Measurements on unstrained LiF (Fm-3m) find a band gap of 13.7 eV (single crystal, optical absorption). Within PBE0@PBE, wurtzite lithium fluoride (P6$_3$mc, no. 186) (+1% (11$\bar{2}$0) biaxial strain) is found to have a calculated smallest direct gap of 10.61 eV. SnSiO4 (F-43m) was studied in rigid-ion Morse (force field), where its G$_{VRH}$ equals 23.36 GPa, its modulus of elasticity (Hill average) equals 64.89 GPa, its c$_{11}$ equals 113.3 GPa, its c$_{12}$ equals 89.58 GPa and its c$_{44}$ equals 36.68 GPa. HgFI (P$\bar{4}$m2, no. 115) was studied in HSE06@PBE, where its calculated smallest direct gap equals 1.446 eV. InAlAsSb (Pmm2, no. 25) (+3.6% uniaxial deformation along [001]) was studied in GGA-PBEsol, where its calculated energy gap equals 0.00 eV.